a-InGaZnO₄ cooled at a rate of 270 × 10¹² K/s, O atom (bonded to 2 In and 1 Zn; 3.08 Å from the defect) at an O vacancy with one H 2.1 Å away (charge -1; as H on metal; the missing O was bonded to 1 Ga and 3 Zn; the metals nearest to the vacant site are Ga at 1.7 Å, Zn at 1.8 Å, Zn at 2.0 Å, Zn at 2.6 Å and Zn at 2.7 Å); r²SCAN (remark: not checked against measurements; a learned potential made the glass; it may ionize in a larger cell; metals trap two of the electrons, and in HSE06 such forms are almost never as stable as charge +1; includes a lasting rearrangement of the glass; without the cell's charged background, about 0.2 eV higher per unit of positive charge; with the core hole its sign may differ); initial-state chemical shift of the O 1s binding energy from its mean in the defect-free film: -0.52 eV; defect-induced initial-state shift in the O 1s binding energy of the same atom: -0.12 eV
amorphous InGaO_x (In/Ga = 1/2), O atom (bonded to 3 Ga; 3.37 Å from the defect) at interstitial H (charge +1; as a hydroxyl; nearest metals Ga at 2.4 Å, Ga at 2.4 Å, Ga at 3.0 Å, Ga at 3.1 Å and In at 3.4 Å); r²SCAN (remark: not checked against measurements; a learned potential made the glass; without the cell's charged background, about 0.2 eV higher per unit of positive charge; with the core hole its sign may differ); initial-state chemical shift of the O 1s binding energy from its mean in the defect-free film: 0.46 eV; defect-induced initial-state shift in the O 1s binding energy of the same atom: 0.24 eV